DFT results

Within PBE+D3(BJ), BiInSe₂Te (space group No. 160) is found to have a density of 7.101 g/cm3, an average nearest-neighbour interatomic distance of 2.883 Å, an a of 4.168 Å, a c of 28.42 Å and an average Bi-site bond length (6 nearest neighbors) of 2.975 Å.
Within PET-MAD-S 1.6 (machine-learned potential), Y₂AlAs₃ (space group No. 187) (remark: without LO-TO splitting) is found to have a highest phonon wavenumber at q = 0 (without LO–TO splitting) of 301 cm-1.
Within DFT (PBE), Na₃CaLaSe₄ (space group No. 215) is found to have a formation energy per atom of -1.38 eV per atom.
Within BLYP, ordered MgS₀.₅Se₀.₅ (space group No. 156) (at 6 GPa) is found to have a V/N of 23.5 Å^3/atom.